formula	system	theory	remark	¹⁷O quadrupole coupling constant (C_Q) [MHz]
amorphous form of InGaZnO4	O atom (bonded to 1 Ga and 2 Zn; 3.64 Å from the defect) at interstitial H (charge +1; as a hydroxyl; nearest metals In at 2.5 Å, Ga at 2.5 Å, Zn at 2.5 Å, In at 2.5 Å and In at 3.0 Å)	LAK on r2SCAN geometries	such values missed their lab check; a learned potential made the glass; the sign means little, as η is near 1	-2.76